DFT results

Bi2SiO5 (Cmc21), +1.2% shear strain between [001] and [010]; DD-RSH-CAM+SOC; calculated E<sub>gap</sub> 4.7 eV
CaPdF5 (C2/c); DFT-HSE06; formation energy from the elements -2.5 eV atom⁻¹
Sc<sub>2</sub>SbS (R-3m); DFT-PBEsol; room-temperature resistivity 37 μΩ-cm
PbAl<sub>2</sub>S<sub>4</sub> (lead aluminum sulfide) (I422); revTPSS; harmonic mean of the directional hole effective masses 1.053 m_e
MoPt<sub>3</sub> intermetallic (P6<sub>3</sub>/mmc); PBEsol+DMFT; maximum dynamically screened moment of a d shell in the paramagnetic state 0.228 μ_B; maximum short-time (τ = 0) d-shell moment 1.801 μ_B; QP mass enhancement 1.122
Cs2Pd3Se4 (Fmmm); DFT-r2SCAN; V/N 30 Å³/atom
ZrAuCuZn (F-43m); HSEsol; wavenumber of the lowest-lying optical phonon at the Brillouin zone centre (negative if imaginary) 105.8 1/cm
Li2NaInI4 (P2/m); DFT-r2SCAN; V/N 33 Å³/atom